Computed values

At the DFT (r2SCAN) level, Bi2IrO6 (Pc, monoclinic) (T/K = 300) shows a median group speed of heat-carrying modes in the direction of best heat conduction of 1.5 km s⁻¹ and a median τ of heat-carrying phonons along the κ_max direction of 2.5 ps.